DFT results

BLYP gives MgHfIrIn (space group F-43m) a density of states within about 0.2 eV of the Fermi level of 0.512 states/eV per atom and a mean Fermi velocity of 4.386 10⁵ m/s. r²SCAN gives Nb₃Ti (space group #71) a density of states within about 0.2 eV of the Fermi level of 1.449 states/eV per atom and a mean Fermi velocity of 3.614 10⁵ m/s. r²SCAN gives NiV (space group #11) (uniaxial [010] strain of -0.8%) a density of states within about 0.2 eV of the Fermi level of 1.167 states/eV per atom, a mean Fermi velocity of 2.583 10⁵ m/s, an energy relative to the unstrained cell of 0.736 meV/atom and a uniaxial stress, positive in tension of -2.543 GPa. GGA-PBEsol predicts that Al₂NiMo (space group #123) has a density of states within about 0.2 eV of the Fermi level of 0.636 states/eV per atom, a mean Fermi velocity of 2.519 10⁵ m/s, a Poisson's ratio (Hill average) of 0.301, a longitudinal speed of sound in a polycrystal of 6.662 km/s, a transverse speed of sound in a polycrystal of 3.555 km/s and an elastic Debye temperature of 497.8 K.